{"formula": "clean Si(001)-2×1, strained by +1.5% in its plane", "case": "reaction SiH3CH3(g) → SiH2CH3* + H* (dissociative adsorption) at the two atoms of one dimer (bare Si and bare Si), 2.44 nm² cell", "xc": "r2SCAN+rVV10", "ΔZPE‡ (transition state minus adsorbed state) [eV]": -0.02, "difference in zero-point energy between the transition state and the separated reactants [eV]": 0.01, "ZPE shift of the initial-state adsorption energy (before reaction) [eV]": 0.03, "change in the product's energy relative to the separated reactants on including ZPE [eV]": 0.05}